When monoclinic Sr2Zn2As3 in C2/m (-1.2% biaxial strain parallel to (001)) is calculated with PET-OMAD-S (machine-learned potential), the strain energy is 2.105 meV per atom and the average in-plane normal stress (+ tensile, − compressive) is -1.231 GPa.
When hexagonal SnC in P63mc (uniaxial [11-20] strain of +1.6%) is calculated with DFT (LDA), the hole effective mass (harmonic mean over directions) is 0.229 m_0, the strain energy is 2.907 meV per atom and the uniaxial stress (tension positive) is 3.676 GPa.
When tetragonal BeZn4S3Se2 in I-4m2 is calculated with hybrid DFT (HSE06), the calculated VBM–CBM gap is 3.37 eV.
We ran r2SCAN+SOC on Ti2Pd3Au4 in C2/m (on the lattice of Hf2Pd3Au4) and found that its density of states N(E) averaged over approximately EF ± 0.2 eV is 0.455 states/eV per atom.
When trigonal TiMoTaO6 in P-31c is calculated with SevenNet-0 (machine-learned potential) (remark: without LO-TO splitting), the highest optical phonon frequency at Γ is 674 cm^-1.
We ran hybrid DFT (HSE06) on orthorhombic Fe3SiO in Cmcm and found that its formation energy from the elements is -0.46 eV per atom.
When tetragonal Sc5Mn4Pd in P4/mmm is calculated with DFT (r2SCAN), the density of states N(E) averaged over approximately EF ± 0.2 eV is 1.055 states/eV per atom, the degree of spin polarisation around EF is -36.95 % and the maximum local spin moment is 3.879 Bohr magnetons.
We ran DFT (r2SCAN) on tetragonal Ti2NbMn3 in P4/mmm (remark: doubtful: the k-mesh, or the interpolation on it, may be too coarse) and found that its density of states N(E) averaged over approximately EF ± 0.2 eV is 0.910 states/eV per atom.
We ran DD-PBE0 on NaAlSe2 in I-42d (+1.6% uniaxial strain along [110], other dimensions held) and found that its calculated Eg^dir is 4.177 eV.
When tetragonal CaLaCo4As4 in P4/mmm is calculated with hybrid DFT (HSE06) (remark: without LO-TO splitting), the highest optical phonon frequency at Γ is 269 cm^-1.
When orthorhombic AgCuHgGeSe4 in Ama2 (uniaxial [100] strain of -2.4%) is calculated with DFT (r2SCAN), the density of states N(E) averaged over approximately EF ± 0.4 eV is 0.363 states/eV per atom, the strain energy is 1.391 meV per atom and the uniaxial stress (tension positive) is -0.806 GPa.
When tetragonal NaCaIrH6 in I-4m2 is calculated with DFT-PBEsol, the calculated VBM–CBM gap is 3.28 eV.
When rhombohedral TaIr3 in R-3m is calculated with DFT-PBEsol, the density of states N(E) averaged over approximately EF ± 0.4 eV is 0.399 states/eV per atom, the Hill shear modulus is 214.5 GPa, the Young's modulus E in the Hill approximation is 535.7 GPa, the relative energy E_rel (reference: Pm-3m structure) is 4.07 meV per atom, the Poisson's ratio (Hill) is 0.249 and the longitudinal wave speed cL in a polycrystal is 5.465 km/s.
We ran DFT (r2SCAN) on CuTa2O6 in P-421m and found that its electron effective mass m* is 1.49 m_0.
We ran DFT (r2SCAN) on tetragonal Co8Ru in I4/mmm and found that its bulk modulus is 216 GPa.
When Sc4PbTe3 in Pm-3m is calculated with DFT (r2SCAN), the formation energy from the elements is -1.14 eV per atom.